| Formula | Symmetry | Case | Functional | Result |
|---|---|---|---|---|
| Sc5C3N | P63mc, hexagonal | +4.5% shear strain between [0001] and [1-100] | HSE | theoretical band gap Eg 0.65 eV |
| PoAlGaO4 | I-4m2, tetragonal | - | r2SCAN+D4 | lowest optical-branch frequency at the BZ center (negative for an imaginary mode) 20.49 cm⁻¹; mean high-frequency relative permittivity 3.503; directionally averaged long-wavelength refractive index 1.872 |